Computed values

crystal	system	theory	remark	result
β-Ga2O3 (C2/m) with Ta on 8.33% of the Ga sites (3.2×10²¹ cm⁻³)	periodic array of neutral dopants, site beside 6 O, at the undoped r2SCAN lattice, site symmetry m, no spin-orbit coupling	HSE06 on r2SCAN geometries	not checked against measurements; dopant states pin the Fermi level, so the carrier count is an estimate	band velocity relative to the undoped band's (corrected for the array's band folding, conduction band, at the level that 0.5 electrons per dopant would reach) 0.99; spectral weight kept by the unfolded band (conduction band, at the level that 0.5 electrons per dopant would reach) 90 %; share of the band on Ta (conduction band, at the level that 0.5 electrons per dopant would reach) 4.9 %; share of the band on the replaced atom before doping (conduction band, at the level that 0.5 electrons per dopant would reach) 4.2 %
GaSb (F-43m) with Mg on 3.12% of the Ga sites (5.5×10²⁰ cm⁻³)	periodic array of neutral dopants, at the undoped r2SCAN+rVV10 lattice, no spin-orbit coupling	TASK on r2SCAN geometries	not checked against measurements	ratio of doped to pristine band group velocity at the Fermi level, with supercell folding corrected for 0.96; unfolded spectral weight at the Fermi wave vector kF 96 %; contribution of magnesium orbitals to the band on the Fermi surface (FS) 0.4 %; band weight on replaced host atom (undoped, at FS) 0.7 %
Al-substituted cubic ZnS (F-43m) ([Al] = 1.6×10²¹ cm⁻³, 6.25% of Zn sites)	neutral dopants in a periodic supercell, undoped r2SCAN lattice parameters, without SOC	HSE06 on r2SCAN geometries	not checked against measurements	ratio of doped to pristine band group velocity at the Fermi level, with supercell folding corrected for 1.04; unfolded spectral weight at the Fermi wave vector kF 95 %; contribution of aluminum orbitals to the band on the Fermi surface (FS) 4.9 %; band weight on replaced host atom (undoped, at FS) 2.8 %
GaAlAs2 (P-4m2) with Be on 3.12% of the Ga sites (3.4×10²⁰ cm⁻³)	ordered alloy, periodic array of neutral dopants, at the undoped r2SCAN lattice, no spin-orbit coupling	r2SCAN	not checked against measurements	ratio of doped to pristine band group velocity at the Fermi level, with supercell folding corrected for 0.99; unfolded spectral weight at the Fermi wave vector kF 98 %; contribution of beryllium orbitals to the band on the Fermi surface (FS) 0.5 %; band weight on replaced host atom (undoped, at FS) 0.4 %
F-43m GaP host with selenium incorporated at 3.12% of the phosphorus lattice positions (7.7×10²⁰ cm⁻³)	neutral dopants in a periodic supercell, undoped r2SCAN lattice parameters, without SOC	r2SCAN	not checked against measurements	ratio of doped to pristine band group velocity at the Fermi level, with supercell folding corrected for 1.01; unfolded spectral weight at the Fermi wave vector kF 84 %; contribution of selenium orbitals to the band on the Fermi surface (FS) 3.0 %; band weight on replaced host atom (undoped, at FS) 1.2 %
Zn2SnO4 (P4122) with Mo on 12.5% of the Zn sites (3.1×10²¹ cm⁻³)	periodic array of neutral dopants, site beside 6 O, at the undoped r2SCAN lattice, no spin-orbit coupling	r2SCAN	not checked against measurements	ratio of doped to pristine band group velocity at the Fermi level, with supercell folding corrected for 0.89; unfolded spectral weight at the Fermi wave vector kF 94 %; contribution of molybdenum orbitals to the band on the Fermi surface (FS) 3.1 %; band weight on replaced host atom (undoped, at FS) 1.9 %
InAlP2 (P-4m2) with Cd on 6.25% of the Al sites (6.8×10²⁰ cm⁻³)	ordered alloy, periodic array of neutral dopants, at the undoped r2SCAN lattice, no spin-orbit coupling	r2SCAN	not checked against measurements	ratio of doped to pristine band group velocity at the Fermi level, with supercell folding corrected for 0.93; unfolded spectral weight at the Fermi wave vector kF 73 %; contribution of cadmium orbitals to the band on the Fermi surface (FS) 4.3 %; band weight on replaced host atom (undoped, at FS) 0.3 %
MgZnO2 (Pmc21) with Mo on 6.25% of the Zn sites (1.3×10²¹ cm⁻³)	ordered alloy, periodic array of neutral dopants, at the undoped r2SCAN lattice, site symmetry 1, no spin-orbit coupling	r2SCAN	not checked against measurements; another form is close in energy, and other methods may prefer it; dopant states pin the Fermi level, so the carrier count is an estimate	zone-folding-corrected conduction-band group velocity relative to the undoped band's, at the Fermi level that one electron per dopant would give 0.87; unfolded CB spectral weight at EF assuming 1 e⁻ per dopant 83 %; Mo character of the CB (at EF for 1 e⁻ per dopant) 14 %; wavefunction weight of the undoped conduction band on the replaced atom, at the nominal Fermi level for one electron per impurity atom 1.9 %
F-43m InSb host with carbon incorporated at 3.12% of the antimony lattice positions (4.5×10²⁰ cm⁻³)	periodic dopant array, charge state q = 0, cell fixed to the undoped r2SCAN+rVV10 lattice, no SOC	TASK on r2SCAN geometries	not checked against measurements	ratio of doped to pristine band group velocity at the Fermi level, with supercell folding corrected for 0.96; unfolded spectral weight at the Fermi wave vector kF 93 %; contribution of carbon orbitals to the band on the Fermi surface (FS) 0.8 %; band weight on replaced host atom (undoped, at FS) 2.5 %
F-43m AlAs host with oxygen incorporated at 1.56% of the arsenic lattice positions (3.4×10²⁰ cm⁻³)	without spin-orbit coupling, r2SCAN cell size and shape kept as before doping, periodically spaced neutral dopants, local point group 3m	r2SCAN	not checked against measurements	zone-folding-corrected conduction-band group velocity relative to the undoped band's, at the Fermi level that one electron per dopant would give 0.98; unfolded CB spectral weight at EF assuming 1 e⁻ per dopant 86 %; O character of the CB (at EF for 1 e⁻ per dopant) 1.1 %; wavefunction weight of the undoped conduction band on the replaced atom, at the nominal Fermi level for one electron per impurity atom 0.7 %
GaN (P63mc) with Sc on 1.39% of the Ga sites (6.1×10²⁰ cm⁻³)	periodic array of neutral dopants, at the undoped r2SCAN lattice, no spin-orbit coupling	TASK on r2SCAN geometries	not checked against measurements	zone-folding-corrected conduction-band group velocity relative to the undoped band's, at the Fermi level that one electron per dopant would give 0.99; unfolded CB spectral weight at EF assuming 1 e⁻ per dopant 99 %; Sc character of the CB (at EF for 1 e⁻ per dopant) 0.5 %; wavefunction weight of the undoped conduction band on the replaced atom, at the nominal Fermi level for one electron per impurity atom 0.5 %
P6_3mc ZnO with a substitutional Br_O concentration of 5.9×10²⁰ cm⁻³ (1.39% of O sites)	neutral dopants in a periodic supercell, undoped r2SCAN lattice parameters, without SOC	LAK on r2SCAN geometries	not checked against measurements	ratio of doped to pristine band group velocity at the Fermi level, with supercell folding corrected for 1; unfolded spectral weight at the Fermi wave vector kF 98 %; contribution of bromine orbitals to the band on the Fermi surface (FS) 0.6 %; band weight on replaced host atom (undoped, at FS) 0.7 %
Sb-doped 2H-WS2 (P63/mmc) with 2.08% of S sites substituted (7.7×10²⁰ cm⁻³)	layered bulk crystal, periodic neutral dopants, pristine r2SCAN+rVV10 cell, no SOC	TASK on r2SCAN+rVV10 geometries	not checked against measurements	ratio of doped to pristine band group velocity at the Fermi level, with supercell folding corrected for 0.85; unfolded spectral weight at the Fermi wave vector kF 74 %; contribution of antimony orbitals to the band on the Fermi surface (FS) 7.1 %; band weight on replaced host atom (undoped, at FS) 0.7 %
P-4m2 Si3Ge doped with 1.5×10²¹ cm⁻³ Tl (4.17% of the Si sites)	long-range-ordered alloy, q = 0 dopant with periodic images, nearest neighbors 2 Si and 2 Ge, r2SCAN lattice of the undoped host, site point group mm2, no SOC	r2SCAN	not checked against measurements; another form is close in energy, and other methods may prefer it; the band is ill-defined at some k-points; the mass is rough, as the band is strongly mixed	ratio of doped to pristine band group velocity at the Fermi level, with supercell folding corrected for 0.97
α-Ga2O3 (R-3c) with In on 6.25% of the Ga sites (2.6×10²¹ cm⁻³)	periodic array of neutral dopants, at the undoped r2SCAN lattice, no spin-orbit coupling	HSE06 on r2SCAN geometries	not checked against measurements	zone-folding-corrected conduction-band group velocity relative to the undoped band's, at the Fermi level that one electron per dopant would give 0.99; unfolded CB spectral weight at EF assuming 1 e⁻ per dopant 98 %; In character of the CB (at EF for 1 e⁻ per dopant) 5.5 %; wavefunction weight of the undoped conduction band on the replaced atom, at the nominal Fermi level for one electron per impurity atom 3.2 %
rutile GeO2 (P42/mnm) with Ti/(Ti+Ge) = 4.17% (1.5×10²¹ cm⁻³)	neutral dopants in a periodic supercell, undoped r2SCAN lattice parameters, without SOC	TASK on r2SCAN geometries	not checked against measurements	zone-folding-corrected conduction-band group velocity relative to the undoped band's, at the Fermi level that one electron per dopant would give 0.94; unfolded CB spectral weight at EF assuming 1 e⁻ per dopant 94 %; Ti character of the CB (at EF for 1 e⁻ per dopant) 1.1 %; wavefunction weight of the undoped conduction band on the replaced atom, at the nominal Fermi level for one electron per impurity atom 2.4 %
V-substituted Si3Ge (P-4m2, 2.08% of Si atoms replaced, dopant density 7.5×10²⁰ cm⁻³)	long-range-ordered alloy, q = 0 dopant with periodic images, nearest neighbors 2 Si and 2 Ge, r2SCAN lattice of the undoped host, site point group mm2, no SOC	LAK on r2SCAN geometries	not checked against measurements; another form is close in energy, and other methods may prefer it	zone-folding-corrected conduction-band group velocity relative to the undoped band's, at the Fermi level that one electron per dopant would give 0.70; unfolded CB spectral weight at EF assuming 1 e⁻ per dopant 60 %; V character of the CB (at EF for 1 e⁻ per dopant) 32 %; wavefunction weight of the undoped conduction band on the replaced atom, at the nominal Fermi level for one electron per impurity atom 1.5 %
diamond-structure Ge (Fd-3m) in which Zn replaces 1.56% of the atoms (N_Zn = 6.8×10²⁰ cm⁻³)	non-SOC calculation, ordered array of neutral impurities, host at its undoped r2SCAN lattice constants, conduction band edge defined at L	HSE06 on r2SCAN geometries	not checked against measurements	ratio of doped to pristine band group velocity at the Fermi level, with supercell folding corrected for 1.01; unfolded spectral weight at the Fermi wave vector kF 74 %; contribution of zinc orbitals to the band on the Fermi surface (FS) 5.5 %; band weight on replaced host atom (undoped, at FS) 1.6 %
F-43m GaSb host with zinc incorporated at 1.56% of the gallium lattice positions (2.7×10²⁰ cm⁻³)	periodic dopant array, charge state q = 0, cell fixed to the undoped r2SCAN+rVV10 lattice, no SOC	TASK on r2SCAN geometries	not checked against measurements	ratio of doped to pristine band group velocity at the Fermi level, with supercell folding corrected for 0.99; unfolded spectral weight at the Fermi wave vector kF 98 %; contribution of zinc orbitals to the band on the Fermi surface (FS) 0.8 %; band weight on replaced host atom (undoped, at FS) 0.3 %
F-43m BP host with tin incorporated at 1.56% of the boron lattice positions (6.7×10²⁰ cm⁻³)	neutral dopants in a periodic supercell, undoped r2SCAN lattice parameters, without SOC	HSE06 on r2SCAN geometries	not checked against measurements	ratio of doped to pristine band group velocity at the Fermi level, with supercell folding corrected for 1; unfolded spectral weight at the Fermi wave vector kF 87 %; contribution of tin orbitals to the band on the Fermi surface (FS) 4.5 %; band weight on replaced host atom (undoped, at FS) 0.6 %
F-43m GaSb host with tin incorporated at 3.12% of the antimony lattice positions (5.5×10²⁰ cm⁻³)	periodic dopant array, charge state q = 0, cell fixed to the undoped r2SCAN+rVV10 lattice, no SOC	r2SCAN	not checked against measurements	ratio of doped to pristine band group velocity at the Fermi level, with supercell folding corrected for 1.01; unfolded spectral weight at the Fermi wave vector kF 93 %; contribution of tin orbitals to the band on the Fermi surface (FS) 4.6 %; band weight on replaced host atom (undoped, at FS) 2.4 %
BAs (F-43m) with 3.12% of the B atoms replaced by Si (1.1×10²¹ cm⁻³)	neutral dopants in a periodic supercell, undoped r2SCAN lattice parameters, without SOC	TASK on r2SCAN geometries	not checked against measurements	ratio of doped to pristine band group velocity at the Fermi level, with supercell folding corrected for 0.98; unfolded spectral weight at the Fermi wave vector kF 96 %; contribution of silicon orbitals to the band on the Fermi surface (FS) 4.6 %; band weight on replaced host atom (undoped, at FS) 1.4 %
BAs (F-43m) with Be on 1.56% of the B sites (5.7×10²⁰ cm⁻³)	periodic array of neutral dopants, at the undoped r2SCAN lattice, no spin-orbit coupling	TASK on r2SCAN geometries	not checked against measurements	ratio of doped to pristine band group velocity at the Fermi level, with supercell folding corrected for 0.98; unfolded spectral weight at the Fermi wave vector kF 95 %; contribution of beryllium orbitals to the band on the Fermi surface (FS) 1.6 %; band weight on replaced host atom (undoped, at FS) 0.7 %
MgZnO2 (Pmc21) with W on 6.25% of the Zn sites (1.3×10²¹ cm⁻³)	ordered alloy, periodic array of neutral dopants, at the undoped r2SCAN lattice, site symmetry 1, no spin-orbit coupling	LAK on r2SCAN geometries	not checked against measurements; another form is close in energy, and other methods may prefer it	zone-folding-corrected conduction-band group velocity relative to the undoped band's, at the Fermi level that one electron per dopant would give 0.81; unfolded CB spectral weight at EF assuming 1 e⁻ per dopant 74 %; W character of the CB (at EF for 1 e⁻ per dopant) 16 %; wavefunction weight of the undoped conduction band on the replaced atom, at the nominal Fermi level for one electron per impurity atom 2.0 %
β-Ga2O3 (C2/m) with Re on 8.33% of the Ga sites (3.2×10²¹ cm⁻³)	periodic array of neutral dopants, site beside 6 O, at the undoped r2SCAN lattice, no spin-orbit coupling	r2SCAN	not checked against measurements; dopant states pin the Fermi level, so the carrier count is an estimate	band velocity relative to the undoped band's (corrected for the array's band folding, conduction band, at the level that 0.5 electrons per dopant would reach) 0.97; spectral weight kept by the unfolded band (conduction band, at the level that 0.5 electrons per dopant would reach) 90 %; share of the band on Re (conduction band, at the level that 0.5 electrons per dopant would reach) 6.0 %; share of the band on the replaced atom before doping (conduction band, at the level that 0.5 electrons per dopant would reach) 4.1 %